Computed values

Compound & System & Method & Remark & new Si-F bond length in the product [angstrom] & new O-H bond length in the product [angstrom] \\
\hline
α-cristobalite SiO$_{2}$(101) with 4.9 NH$_{2}$ per nm² & etch step (*O)3SiF + HF(g) + H2O(g) → (*O)2SiF2 + *OH + H2O(g) (HF breaking the Si-O back bond, with H2O as the proton's relay), periodic slab with a lateral area of 1.63 nm² & r2SCAN+rVV10 & the surface is metastable, as it has a lower form & 1.57 & 0.97 \\